Simulation summary

We ran r²SCAN+rVV10 on the (010) surface of Ga3Al2As3Sb2 (space group Cm) (4.1 Å film) and found that its ionization potential is 5.39 eV. We ran HSE06 hybrid DFT on the (001) surface of Bi5Se8 (space group F-43m) (6.0 Å film) and found that its theoretical band gap is 0.00 eV. We ran DFT (PBEsol) on the (010) face of monoclinic YScTe₃ (space group No. 11) (d_slab = 8.4 Å) and found that its surface energy is 0.55 J/m². We ran DFT (PBEsol) on the Re_Mg defect in alpha-Mg₂C₃ (4.17% Re-doped) and found that its net spin moment of the cell is 1 μB and its largest spin moment on one atom is 0.274 μB. When the (010) face of monoclinic Ca₄PBr₅ (space group No. 12) (d_slab = 8.3 Å) is calculated with DFT-LDA (remark: doubtful: it includes the strain energy of another functional's geometry), the surface energy is 0.59 J/m². We ran r²SCAN+SOC on the (110) face of orthorhombic In₂AsSb (space group No. 26) (d_slab = 11.6 Å) (remark: doubtful: it includes the strain energy of another functional's geometry) and found that its surface energy is 0.44 J/m². We ran MS-PBEl on a vanadium dopant on a Ti site (3-fold site) in monoclinic Ti₂CoAl (space group No. 8) (1/18 substitution) (remark: doubtful) and found that its net spin moment of the cell is 5.871 μB and its largest spin moment on one atom is 0.868 μB. When the (110) face of cubic VMn₂Co (space group No. 225) (d_slab = 6.0 Å) is calculated with MACE-MPA-0 (machine-learned potential), the surface energy is 2.20 J/m². We ran DFT (PBEsol) on a neutral In vacancy (site 2 of 3) in Ca2RhIn8 (space group P4/mmm) (33-atom cell, from the pure elements) and found that its defect formation energy is 1.04 eV. When monoclinic CsAlSe₂ (space group No. 15) is calculated with DFT (PBEsol), the theoretical band gap is 2.77 eV. We ran HSE06 hybrid DFT on the Ge_Sn defect in trigonal Ba₃HfSn₂O₉ (space group No. 164) (1/6 substitution) and found that its theoretical widest gap near the Fermi level is 4.249 eV and its theoretical gap between filled and empty levels is 4.249 eV. When trigonal GdYPd₆In (space group No. 156) is calculated with r2SCAN meta-GGA, the bulk modulus is 120 GPa.